Crystal; Case; Functional; Remark; d_min(F_ads-Zn_surf) [angstrom]; Largest adsorption-induced change in Cl-F bond length [angstrom]
ClF3 on an initially clean, non-crystalline InGaZnO4 surface; intact molecule, surface coverage 0.86 nm^-2; r²SCAN+rVV10; "partly dissociated, with a bond stretched by over 18%; one small patch, and a learned potential made the glass; at best metastable, as a reacted form is lower in r2SCAN+rVV10"; 1.97; 0.332
ClF3 adsorbed on fluorinated wurtzite ZnO(10-10), with 11.9 F per nm²; coverage 0.75 per nm², intact; r²SCAN+rVV10; "the surface is metastable, as it has a lower form; at best metastable, as a reacted form is lower in r2SCAN+rVV10"; 2.09; 0.259